Simulation summary

formula; space group; system; method; average nearest-neighbor distance [Å]; z_max − z_min of the slab's atomic positions [Å]; shortest interatomic distance d_min [Å]
AgSn2Sb (11-20); R-3m; 4.2 Å slab; DFT-r2SCAN; 2.830; 3.152; 2.806